Ga–Sb bond scission in Ga(OH)₂(H₂O)-SbH₂, a molecular model of GaSb, via acidic hydrolysis with H₃O⁺ in water (explicit solvation by 3 extra waters, 1 molar etchant, hydrolytic mechanism) was studied in r²SCAN-D4/SMD//B3LYP-D4 (remark: this method missed its lab check; includes the metal's uptake of water; the metal may hold too few waters), where its Gibbs free energy of association of the separated reactants into the reactant complex at 25 °C equals -19.5 kJ mol⁻¹, its Gibbs energy of the first transition state relative to the separated reactants (3 H transfers, 25 °C) equals 68.6 kJ/mol, its relative Gibbs free energy of the intermediate at 25 °C (bond not yet cleaved, nothing new on the metal centre apart from water, separated reactants = 0) equals 32.5 kJ mol⁻¹, its Gibbs energy of the second transition state relative to the separated reactants (Ga-O forms and Ga-Sb breaks, 25 °C) equals 48.1 kJ/mol and its G(product complex) − G(separated reactants) at 25 °C equals 9.2 kJ mol⁻¹.
Arsenic on the oxygen site in wurtzite zinc(II) oxide (energetically preferred configuration in each charge state) was studied in hybrid DFT (HSE06) (remark: not checked against measurements), where its variation in defect formation energy with Fermi level at the top of the valence band, charge state -1, isotropic volume change of -1.5% equals 224 meV, its variation in defect formation energy with Fermi level at the top of the valence band, charge state -1, isotropic volume change of +1.5% equals -221 meV, its E_form(ε_biax = -2%) − E_form(ε_biax = 0), (001) plane, q = -1, EF = EV equals 270 meV, its E_form(ε_biax = +2%) − E_form(ε_biax = 0), (001) plane, q = -1, EF = EV equals -315 meV, its formation enthalpy change of the defect in charge state -1 with uniaxial loading along [100] to -1% strain, preferred orientation, Fermi energy at the valence-band edge equals 22 meV and its formation enthalpy change of the defect in charge state -1 with uniaxial loading along [100] to +1% strain, preferred orientation, Fermi energy at the valence-band edge equals -60 meV.
An O atom (bonded to 3 Ga and 1 Zn at 1.88 to 2.10 Å) in amorphous GaZnO_x (Ga/Zn = 1/2) (melt-quench model no. 2, without defects) was studied in DFT (r2SCAN) (remark: such values missed their lab check; a learned potential made the glass), where its C_Q (e²qQ/h) of ¹⁷O equals 2.15 MHz and its η (EFG) equals 0.66.
A Ga atom (bonded to 4 O; 3.69 Å from the defect) at an O vacancy holding one H (charge -1; as H on metal; the missing O was bonded to 3 Ga; nearest metals Ga at 1.1 Å, Ga at 1.6 Å, Ga at 2.5 Å, Ga at 3.1 Å and Ga at 3.4 Å) in a-Ga₂O₃ was studied in HSE06 on r²SCAN geometries (remark: such values missed their lab check; a learned potential made the glass; metals trap two of the electrons, and in HSE06 such forms are almost never as stable as charge +1), where its C_Q(⁷¹Ga) equals 33.0 MHz.
A defect pair of the hydrogen interstitial and the hydrogen interstitial in anatase titania (I4₁/amd, tetragonal) (charge +2, C2h symmetry, local vibrational mode: the 4th highest of 4, shared by the defect's H and H) was studied in DFT (r2SCAN) (remark: may lie within the host's longitudinal optical band), where its harmonic frequency equals 930 cm^-1.
Within a collision-limit estimate on CCSD(T)//PBE0-D3(BJ), the gas-phase reaction PH2F → PH2 + F (remark: not checked against measurements) is found to have a log10 of the upper limit to the high-pressure-limit rate constant (s⁻¹) at 200 °C of -33.7, a log10 of the upper limit to the high-pressure-limit rate constant (s⁻¹) at 300 °C of -24.9 and a log10 of the upper limit to the high-pressure-limit rate constant (s⁻¹) at 400 °C of -18.7.
The [1-11]-oriented step edge on the (110) face of cubic ruthenium aluminide (Pm-3m, cubic) (unreconstructed monatomic step, vicinal (5 4 -1) surface, terrace width 10.9 Å, averaged over Al atoms with coordination number 10 (cutoff 3.09 Å)) was studied in DFT-PBEsol, where its displacement Δz from the ideal bulk site along the outward normal of the vicinal surface equals -0.01 angstrom and its average bond length change relative to bulk equals -0.2 %.
One CH4 molecule in amorphous Si-O-C network in which 9% of the atoms are C and none are H (model stoichiometry Si₄₂C₁₀O₆₄) (lowest-energy interstitial site of one cell, centre 3.15 Å from the nearest pristine host atom, shortest contact with the host H···O 2.77 Å, static configuration) was studied in r²SCAN+rVV10 (remark: the glass is a bond-switching model), where its 13th highest harmonic frequency of the guest (host atoms fixed) equals 100 cm^-1.
Within RPBE, P at the Σ = 9 (221)[1-10] symmetric tilt grain boundary in fcc Cu (solute coverage 1.3 atoms/nm²) (remark: the same calculation in r2SCAN missed its lab check) is found to have an energy change on moving the solute from its most stable bulk Cu site to the most stable segregation site (negative if bound) of -0.51 eV.
Within transition-state theory on rev-vdW-DF2//r²SCAN+rVV10, Mo(CO)6 adsorbed on amorphous HfO2 with 6.7 OH per nm² (1.19 nm² cell, gas at 10 Pa) (remark: not checked against measurements; one patch of a glass that a learned potential made) is found to have a log10 θeq of the intact molecule at 250 °C, neglecting reactions of -8.4.
Within ωB97X-D3(BJ), the transition state of the gas-phase protolysis BCl3 + HI → BCl2I + HCl (singlet path) is found to have a breaking boron–chlorine bond distance of 1.98 angstrom, a Mayer bond order (MBO) of the B–Cl bond being broken of 0.84, a breaking hydrogen–iodine bond distance of 1.87 angstrom, a Mayer bond order (MBO) of the H–I bond being broken of 0.52, a length of the forming B–I bond of 2.38 angstrom and a Mayer's bond order for the nascent boron-iodine bond of 0.79.
Within PBEsol ΔSCF on HSE06 geometries, an O atom (bonded to 2 Si at 1.61 Å with an angle of 144°; 4.6 Å from the defect's centre; 4.7 Å into the amorphous SiO2 from the interface) at an O vacancy (charge 0; 4.0 Å into the amorphous SiO2 from the interface) in a stack of SiO₂ on a 4H-SiC(11-20) substrate (remark: atoms' shifts narrowly missed their lab check; one small model of the interface) is found to have an oxygen 1s binding energy minus its average over the interior of the amorphous SiO₂ lacking the defect of -0.11 eV, an initial-state part of ΔEB(O 1s) w.r.t. the mean EB of interior sites in amorphous SiO₂ with the defect absent of -0.05 eV and a core-hole screening part of the oxygen 1s XPS peak shift from the mean position inside the defect-free amorphous SiO₂ layer of -0.06 eV.